{"formula": "antipolar orthorhombic (Pbca) ZrO2 with Al on 6.25% of the cation sites, Ge on 3.12% of the cation sites and compensating vacancies on 1.56% of the O sites", "case": "stress-free, one quasi-random Zr29Al2GeO63 cell", "xc": "r2SCAN+rVV10", "remark": "not checked against measurements", "shortest edge length of the pseudo-cubic unit cell [Å]": 5.016, "intermediate pseudocubic lattice parameter [Å]": 5.048, "longest pseudocubic lattice constant [Å]": 5.219}
{"formula": "tetragonal (P42/nmc) ZrO2 with Y on 6.25% of the cation sites and compensating vacancies on 1.56% of the O sites", "case": "clamped to the polar phase's (111) plane at +2% biaxial strain, in its own lowest orientation, one quasi-random Zr30Y2O63 cell", "xc": "DFT (PBEsol)", "remark": "not checked against measurements; the tetragonal cell is distorted, and is tetragonal only on average", "shortest edge length of the pseudo-cubic unit cell [Å]": 5.119, "intermediate pseudocubic lattice parameter [Å]": 5.128, "longest pseudocubic lattice constant [Å]": 5.222}
{"formula": "Al:ZrO2 in the antipolar Pbca phase, 6.25 cation% Al, with compensating V_O on 1.56% of O sites", "case": "-3% biaxial strain relative to the polar phase's (111) plane, lowest-energy orientation for this phase, one Zr30Al2O63 SQS cell", "xc": "r2SCAN meta-GGA", "remark": "not checked against measurements", "shortest edge length of the pseudo-cubic unit cell [Å]": 5.005, "intermediate pseudocubic lattice parameter [Å]": 5.053, "longest pseudocubic lattice constant [Å]": 5.185}
{"formula": "tetragonal (P42/nmc) Hf0.5Zr0.5O2 with Ti on 12.5% of the cation sites", "case": "clamped to the polar phase's (001) plane at 0% biaxial strain, in its own lowest orientation, one quasi-random Hf14Zr14Ti4O64 cell", "xc": "DFT (PBEsol)", "remark": "not checked against measurements; the tetragonal cell is distorted, and is tetragonal only on average", "shortest edge length of the pseudo-cubic unit cell [Å]": 4.992, "intermediate pseudocubic lattice parameter [Å]": 5.058, "longest pseudocubic lattice constant [Å]": 5.225}